crystal, symmetry, theory, result
tetragonal Ag2GaBO4, "I-4, no. 82", "derived from AMSET without the carriers' screening of phonons (r²SCAN's bands fitted to HSE06's, with spin-orbit coupling), and from the phonons' Boltzmann equation (r²SCAN)", p-type zT_max at 600 K with κ_lat extrapolated from 300 K 0.2
triclinic Nb3O5F4, "P1, no. 1", r²SCAN+rVV10, volume per atom 15 Å3/atom